DFT results

tetragonal Rb<sub>4</sub>GaBr<sub>5</sub> (I4, tetragonal) / r²SCAN+rVV10 / effective mass of electrons along the crystallographic c axis: 0.24 mₑ